{"formula": "gaseous AlH2F⁻", "case": "doublet, anion of: fluorodihydridoaluminium", "xc": "ωB97X-D3(BJ)", "Hirshfeld charge of the aluminum atom [e]": -0.11, "Hirshfeld charge per H atom [e]": -0.25, "Hirshfeld charge of the fluorine atom [e]": -0.40, "Hirshfeld spin density on Al": 0.85, "Hirshfeld N_α − N_β for each H atom": 0.06, "Hirshfeld spin density on F": 0.04}
{"formula": "gaseous AlCl", "case": "name: aluminium monochloride", "xc": "ωB97X-D3(BJ)", "Hirshfeld charge of the aluminum atom [e]": 0.26, "Hirshfeld charge of the chlorine atom [e]": -0.26}
{"formula": "gaseous AlHEt2⁻", "case": "doublet, anion of: diethylhydridoaluminium", "xc": "ωB97X-D3(BJ)", "remark": "the ion is at best metastable", "Hirshfeld charge of the aluminum atom [e]": 0.01, "Hirshfeld charge of the monatomic H ligand on the Al center [e]": -0.24, "Hirshfeld charge q(Et) of each ethyl ligand [e]": -0.39, "Hirshfeld spin density on Al": 0.76, "Hirshfeld spin population ρ_spin of the single-atom H substituent on the central Al": 0.04, "Hirshfeld spin population on each ethyl ligand": 0.1}
{"formula": "gaseous AlH3⁺", "case": "doublet, cation of: aluminium trihydride", "xc": "ωB97X-D3(BJ)", "Hirshfeld charge of the aluminum atom [e]": 0.93, "lowest Hirshfeld (stockholder) charge at any one hydrogen centre [e]": -0.04, "most positive stockholder (Hirshfeld) charge of any H atom [e]": 0.06, "Hirshfeld spin density on Al": 0.31, "min. Hirshfeld spin on one H atom": -0.01, "maximum Hirshfeld spin population on a single H atom": 0.35}
{"formula": "gaseous AlMe(CF3)⁺", "case": "singlet, rearranged, cation of: methyl(trifluoromethyl)aluminium", "xc": "ωB97X-D3(BJ)", "Hirshfeld charge of the aluminum atom [e]": 0.82}
{"formula": "gaseous AlF3(SMe2)⁻", "case": "doublet, in loosely held pieces, anion of: (dimethyl sulfide)trifluoroaluminium", "xc": "ωB97X-D3(BJ)", "Hirshfeld charge of the aluminum atom [e]": 0.47, "Hirshfeld charge per F atom [e]": -0.35, "Hirshfeld spin density on Al": 0.01, "Hirshfeld N_α − N_β for each F atom": 0.00}
{"formula": "gaseous AlF(NH2)2", "case": "name: diamidofluoroaluminium", "xc": "ωB97X-D3(BJ)", "Hirshfeld charge of the aluminum atom [e]": 0.67, "Hirshfeld charge of the fluorine atom [e]": -0.31, "partial charge carried by each NH₂ moiety in the Hirshfeld scheme [e]": -0.18}
{"formula": "gaseous AlH2Me", "case": "name: dihydrido(methyl)aluminium", "xc": "ωB97X-D3(BJ)", "Hirshfeld charge of the aluminum atom [e]": 0.52, "net Hirshfeld charge on each monatomic H ligand of the central Al [e]": -0.17, "Hirshfeld partial charge on the methyl (Me) ligand [e]": -0.18}
{"formula": "gaseous AlF3(PMe3)⁻", "case": "doublet, in loosely held pieces, anion of: trifluoro(trimethylphosphine)aluminium", "xc": "ωB97X-D3(BJ)", "remark": "the ion is at best metastable", "Hirshfeld charge of the aluminum atom [e]": 0.19, "lowest Hirshfeld (stockholder) charge at any one fluorine centre [e]": -0.38, "most positive stockholder (Hirshfeld) charge of any F atom [e]": -0.36, "Hirshfeld spin density on Al": 0.85, "Hirshfeld N_α − N_β for each F atom": 0.05}
{"formula": "gaseous AlH2(NiPr2)⁻", "case": "doublet, anion of: (diisopropylamido)dihydridoaluminium", "xc": "ωB97X-D3(BJ)", "remark": "the ion is at best metastable", "Hirshfeld charge of the aluminum atom [e]": -0.07, "net Hirshfeld charge on each monatomic H ligand of the central Al [e]": -0.23, "Hirshfeld charge on the diisopropylamido ligand [e]": -0.47, "Hirshfeld spin density on Al": 0.76, "spin population (Hirshfeld) of each terminal hydrogen attached to the central aluminum": 0.04, "Hirshfeld spin population on the diisopropylamido ligand": 0.14}
{"formula": "gaseous Al(iPr)Cl2", "case": "name: dichloro(isopropyl)aluminium", "xc": "ωB97X-D3(BJ)", "Hirshfeld charge of the aluminum atom [e]": 0.54, "Hirshfeld charge q(iPr) [e]": -0.12, "Hirshfeld charge per Cl atom [e]": -0.21}
{"formula": "gaseous AlBrI2", "case": "name: bromodiiodoaluminium", "xc": "ωB97X-D3(BJ)", "Hirshfeld charge of the aluminum atom [e]": 0.38, "Hirshfeld charge of the bromine atom [e]": -0.16, "Hirshfeld charge per I atom [e]": -0.11}
{"formula": "gaseous AlMe(NH2)⁻", "case": "singlet, anion of: amido(methyl)aluminium", "xc": "ωB97X-D3(BJ)", "Hirshfeld charge of the aluminum atom [e]": -0.24, "Hirshfeld partial charge on the methyl (Me) ligand [e]": -0.40, "stockholder (Hirshfeld) charge on the amido ligand [e]": -0.35}
{"formula": "gaseous AlH2(vinyl)⁻", "case": "doublet, anion of: dihydrido(vinyl)aluminium", "xc": "ωB97X-D3(BJ)", "Hirshfeld charge of the aluminum atom [e]": -0.09, "net Hirshfeld charge on each monatomic H ligand of the central Al [e]": -0.24, "q_Hirshfeld(vinyl) [e]": -0.44, "Hirshfeld spin density on Al": 0.79, "spin population (Hirshfeld) of each terminal hydrogen attached to the central aluminum": 0.04, "net spin population on the vinyl moiety from Hirshfeld partitioning": 0.13}
{"formula": "gaseous AlF3(OMe2)⁺", "case": "doublet, in loosely held pieces, cation of: (dimethyl ether)trifluoroaluminium", "xc": "ωB97X-D3(BJ)", "Hirshfeld charge of the aluminum atom [e]": 0.89, "lowest Hirshfeld (stockholder) charge at any one fluorine centre [e]": -0.27, "most positive stockholder (Hirshfeld) charge of any F atom [e]": -0.26, "Hirshfeld spin density on Al": 0.00, "Hirshfeld N_α − N_β for each F atom": 0.00}
{"formula": "gaseous AlH2F", "case": "name: fluorodihydridoaluminium", "xc": "ωB97X-D3(BJ)", "Hirshfeld charge of the aluminum atom [e]": 0.61, "Hirshfeld charge per H atom [e]": -0.15, "Hirshfeld charge of the fluorine atom [e]": -0.31}
{"formula": "gaseous Al(O)Me", "case": "name: methyloxoaluminium", "xc": "ωB97X-D3(BJ)", "Hirshfeld charge of the aluminum atom [e]": 0.69, "Hirshfeld charge of the oxygen atom [e]": -0.61, "Hirshfeld partial charge on the methyl (Me) ligand [e]": -0.08}
{"formula": "gaseous AlF3(NCMe)⁺", "case": "doublet, cation of: (acetonitrile)trifluoroaluminium", "xc": "ωB97X-D3(BJ)", "Hirshfeld charge of the aluminum atom [e]": 0.81, "lowest Hirshfeld (stockholder) charge at any one fluorine centre [e]": -0.26, "most positive stockholder (Hirshfeld) charge of any F atom [e]": -0.02, "Hirshfeld charge on the acetonitrile ligand [e]": 0.49, "Hirshfeld spin density on Al": 0.00, "min. Hirshfeld spin on one F atom": 0.00}
{"formula": "gaseous AlMe(acac)", "case": "name: (acetylacetonato)(methyl)aluminium", "xc": "ωB97X-D3(BJ)", "Hirshfeld charge of the aluminum atom [e]": 0.28, "Hirshfeld partial charge on the methyl (Me) ligand [e]": -0.21, "acac ligand charge (Hirshfeld) [e]": -0.07, "Hirshfeld spin density on Al": 0.80, "Hirshfeld spin population on CH₃": 0.10, "Hirshfeld spin population on the acetylacetonato ligand": 0.10}
{"formula": "gaseous AlH2(OSiMe3)", "case": "name: dihydrido(trimethylsiloxo)aluminium", "xc": "ωB97X-D3(BJ)", "Hirshfeld charge of the aluminum atom [e]": 0.58, "net Hirshfeld charge on each monatomic H ligand of the central Al [e]": -0.16, "Hirshfeld charge on the trimethylsiloxo ligand [e]": -0.25}
{"formula": "gaseous AlH2(OiPr)", "case": "name: dihydrido(isopropoxo)aluminium", "xc": "ωB97X-D3(BJ)", "Hirshfeld charge of the aluminum atom [e]": 0.55, "net Hirshfeld charge on each monatomic H ligand of the central Al [e]": -0.16, "Hirshfeld charge on the isopropoxide ligand [e]": -0.23}
{"formula": "gaseous AlH(OSiMe3)", "case": "name: hydrido(trimethylsiloxo)aluminium", "xc": "ωB97X-D3(BJ)", "Hirshfeld charge of the aluminum atom [e]": 0.41, "Hirshfeld charge of the monatomic H ligand on the Al center [e]": -0.15, "Hirshfeld charge on the trimethylsiloxo ligand [e]": -0.26, "Hirshfeld spin density on Al": 0.79, "Hirshfeld spin population ρ_spin of the single-atom H substituent on the central Al": 0.14, "Hirshfeld spin population on the trimethylsiloxo ligand": 0.08}